Relaxed structures from a DFT study of Ba on Hf's site next to Si on Hf's site in HfO2 (P21/c)

They can include metastable forms, forms that only their symmetry keeps from distorting, and reference structures, such as a clean host or a free molecule. Many lattices were held, and may come from another functional. Learned potentials proposed many of the starting structures, and made any amorphous part.

A supercell with the defect (1 Ba, 46 Hf, 96 O and 1 Si atoms, charge -2), relaxed in r2SCAN:
144
Lattice="-4.2489 10.3633 -5.2169 4.2489 10.3633 5.2169 11.0918 -5.1816 -5.2374" pbc="T T T"
Hf 7.752 5.376 -8.928
O 6.158 6.46 -7.964
O 6.577 3.813 -7.761
O 6.612 8.941 -7.728
O 8.497 0.848 -7.052
O 3.38 6.104 -7.066
O 8.647 11.32 -7.053
O 8.469 6.048 -7.029
Hf 5.067 4.954 -6.748
Hf 5.117 10.122 -6.718
Hf 7.174 2.273 -6.369
O 8.857 3.443 -6.275
Hf 7.313 7.541 -6.314
Hf 2.201 7.567 -6.31
O -1.168 8.614 -6.078
O 9.048 -1.723 -6.025
O 3.779 3.599 -5.994
O 3.899 8.645 -6.014
O 9.019 8.663 -6.047
O 5.319 1.507 -5.672
O 0.635 6.427 -5.351
O 5.711 6.449 -5.353
O 10.882 11.622 -5.36
O 10.849 -3.952 -5.345
O 10.772 6.442 -5.33
O 0.609 11.61 -5.304
O 5.695 11.631 -5.315
O 1.127 9.111 -5.171
O 6.242 3.925 -5.113
O 6.203 9.127 -5.117
O 7.374 1.15 -4.521
O 2.942 12.036 -4.515
O 2.934 6.892 -4.441
O 7.955 7.053 -4.376
O -2.179 12.082 -4.396
O 8.038 12.094 -4.425
Hf 4.676 2.763 -4.15
Hf -0.445 7.983 -4.165
Hf 4.63 13.169 -4.173
Hf 9.768 13.186 -4.165
Hf 9.801 -2.44 -4.149
Hf 4.649 7.99 -4.134
Hf 9.744 8.009 -4.128
Hf -0.436 13.15 -4.13
Ba 9.368 2.528 -3.977
Hf 12.056 0.19 -3.71
Hf 11.903 5.332 -3.726
Hf 1.77 5.382 -3.695
Hf 6.845 5.443 -3.688
Hf 1.736 10.57 -3.704
Hf 6.834 10.602 -3.707
Hf 12.007 10.571 -3.728
Hf 6.851 15.779 -3.701
Si 7.077 -0.172 -3.588
O -1.602 9.521 -3.486
O 3.481 14.696 -3.47
O 8.548 -0.954 -3.418
O 3.486 4.301 -3.404
O 8.633 4.726 -3.426
O 3.462 9.486 -3.427
O 8.581 9.555 -3.44
O 8.539 14.657 -3.424
O 0.192 6.503 -2.754
O 10.44 11.669 -2.813
O 5.268 6.553 -2.71
O 10.429 6.573 -2.708
O 0.179 11.684 -2.708
O 5.241 11.736 -2.742
O 5.296 16.972 -2.717
O 5.961 -1.182 -2.593
O 5.13 1.423 -2.642
O 0.681 9.002 -2.559
O 10.625 1.087 -2.509
O 0.685 3.834 -2.492
O 5.837 3.876 -2.52
O 5.781 9.05 -2.507
O 10.887 9.059 -2.482
O 0.708 14.198 -2.511
O 5.76 14.25 -2.487
O 10.983 3.933 -2.363
O 7.573 0.781 -2.038
O 2.464 0.831 -1.768
O 2.523 6.057 -1.823
O 12.758 6.107 -1.846
O 2.5 11.244 -1.844
O 7.494 11.214 -1.826
O 2.493 16.392 -1.81
O 7.54 6.066 -1.695
Hf 4.234 -0.158 -1.555
Hf -0.871 4.941 -1.533
Hf 4.227 4.958 -1.54
Hf 9.321 5.028 -1.53
Hf -0.936 10.055 -1.498
Hf 4.209 10.156 -1.535
Hf 9.286 10.21 -1.54
Hf -0.851 15.329 -1.516
Hf 4.197 15.321 -1.52
Hf 6.421 2.332 -1.173
Hf 1.328 2.376 -1.073
Hf 11.576 2.377 -1.092
Hf 1.306 7.558 -1.078
Hf 6.423 7.591 -1.068
Hf 11.576 7.579 -1.113
Hf 1.283 12.698 -1.079
Hf 6.41 12.772 -1.081
Hf 1.341 17.928 -1.104
O 8.196 3.381 -0.949
O 3.045 3.457 -0.799
O 13.284 3.491 -0.802
O 3.07 8.633 -0.819
O 8.192 8.658 -0.809
O 3.018 13.808 -0.83
O -0.079 6.267 -0.166
O 4.878 6.439 -0.114
O 9.986 6.507 -0.115
O 4.837 11.619 -0.123
O 0.322 9.146 0.004
O 5.375 3.908 0.083
O 10.428 3.946 0.146
O 5.365 9.13 0.116
O 0.248 14.276 0.124
O 5.301 14.286 0.122
O 0.268 19.461 0.107
O 0.272 3.837 0.152
O 10.531 9.257 0.228
O 2.108 6.894 0.802
O 12.31 6.876 0.764
O 7.176 6.969 0.844
O 2.046 12.033 0.777
O 7.117 12.123 0.818
O 2.094 17.258 0.788
Hf 3.787 7.997 1.086
Hf 8.926 8.054 1.068
Hf 3.754 13.136 1.07
Hf 6.012 5.411 1.49
Hf 6 10.595 1.522
O 2.645 4.283 1.816
O 2.593 9.486 1.802
O 7.746 9.529 1.799
O 2.607 14.64 1.789
O 4.469 6.52 2.478
O 4.432 11.697 2.491
O 4.919 9.034 2.713
Hf 3.343 10.158 3.675
